## niobium disilicide (space group P6<sub>2</sub>22), Co substituting for Nb (CoNb), rich limits set by the pure elements or spontaneous vacancies, ignoring other compounds
optB86b-vdW on r2SCAN geometries results
remark: not checked against measurements
solution energy of Co under Nb-rich conditions, relative to bulk Co: 2.06 eV
solution energy of Co under Si-rich conditions, relative to bulk Co: 0.46 eV

## N<sub>3</sub>Nb<sub>4</sub> (space group I4/mmm), Sn substituting for Nb (SnNb), the lowest of the inequivalent sites
optB86b-vdW on r2SCAN geometries results
remark: not checked against measurements
dissolution energy of Sn with elemental bulk Sn and Nb as reference states: 4.30 eV

## TiSi2 (space group Cmcm), interstitial Ni
RPBE on r2SCAN geometries results
remark: not checked against measurements
solution energy of Ni relative to bulk Ni: 0.00 eV

## extra nickel atom in compacted amorphous SiO<sub>2</sub>, charge +3, Fermi level at mid-gap, mean over cells' lowest sites
PBEsol on r2SCAN geometries results
remark: not checked against measurements; the glass is a bond-switching model; charge or spin leaves the guest in some cells; an electronic state is unsure
solution energy referenced to bulk Ni: 8.62 eV
solution energy (atomic Ni reference): 3.16 eV

## dititanium nitride (space group P4<sub>2</sub>/mnm), interstitial Nb (Nb<sub>i</sub>)
r2SCAN results
remark: not checked against measurements; it pushes an atom of Ti off its site
solution energy of Nb relative to bulk Nb: 5.67 eV

## molybdenum phosphide (space group P-6m2), Be substituting for P (BeP), rich limits set by the pure elements or spontaneous vacancies, ignoring other compounds
PBEsol on r2SCAN geometries results
remark: not checked against measurements
solution energy of Be under Mo-rich conditions, relative to bulk Be: 0.11 eV
solution energy of Be under P-rich conditions, relative to bulk Be: 1.64 eV

## amorphous-phase TiSi<sub>2</sub>O<sub>6</sub>, one CO2 molecule, at one cell's lowest site, centred 2.92 Å from the nearest atom of the undisturbed glass, closest contact O to O 2.80 Å
rev-vdW-DF2 on r2SCAN+rVV10 geometries results
remark: not checked against measurements; a learned potential made the glass; for the intact gas, which may also react with the glass
gas insertion energy E<sub>ins</sub> (w.r.t. the free gas, negative for binding): -0.33 eV

## Ti-Al compound TiAl3 (space group No. 139), K substituting for Ti, chemical potentials bounded by the elemental phases or spontaneous vacancy formation, competing compounds not considered
PBEsol on r2SCAN geometries results
remark: not checked against measurements
solution energy of K under Ti-rich conditions, relative to bulk K: 5.02 eV
solution energy of K under Al-rich conditions, relative to bulk K: 3.40 eV